Simulation summary

calcium bismuth gallium oxide CaBi2GaO6 [R3, No. 146] by r2SCAN shifted to the HSE06 gap -> refractive index at 589 nm (E ⊥ c) 2.56, refractive index nc at 589 nm 2.23
CsCrGe2Cl8 [P-3, No. 147] by r2SCAN+U+rVV10 shifted to the HSE06 gap -> refractive index at 589 nm (E ⊥ c) 2.06, refractive index nc at 589 nm 1.99
potassium mercury titanium oxide K2HgTiO4 [C2, No. 5] by r2SCAN shifted to the HSE06 gap -> refractive index at 589 nm for light polarized along b 1.83, index of refraction at 589 nm along a principal axis tilted 6° from a 1.83, refractive index n for 589 nm light polarised almost normal to the a–b plane 1.99
RuI3Br [P21/m] by r2SCAN+rVV10 shifted to the HSE06 gap -> index of refraction at 589 nm along a principal axis tilted 37° from a 2.28, refractive index at 589 nm for light polarized along b 2.60, principal refractive index at 589 nm (axis inclined 33° to c) 2.83
CdSbP [C2] by r2SCAN+rVV10 shifted to the HSE06 gap -> refractive index at 589 nm for light polarized along b 4.70, n (λ = 589 nm, E nearly ⊥ bc) 5.07, principal refractive index at 589 nm (axis inclined 5° to c) 5.95
barium manganese fluoride BaMnF5 [C2/c, No. 15] by r2SCAN+U shifted to the HSE06 gap -> principal refractive index at 589 nm (axis inclined 11° to c) 1.54, index of refraction at 589 nm along a principal axis tilted 38° from a 1.59, refractive index at 589 nm for light polarized along b 1.62
empressite (AgTe) by r2SCAN+rVV10 shifted to the HSE06 gap -> n (E ∥ a, λ = 589 nm) 4.17, refractive index at 589 nm for light polarized along b 4.44, refractive index nc at 589 nm 4.10
C12H20N12Na2NiO18 [P-1] by r2SCAN+rVV10 shifted to the HSE06 gap -> index of refraction at 589 nm along a principal axis tilted 27° from a 1.44, index of refraction at 589 nm along a principal axis tilted 23° from b 1.71, principal refractive index at 589 nm (axis inclined 37° to c) 1.71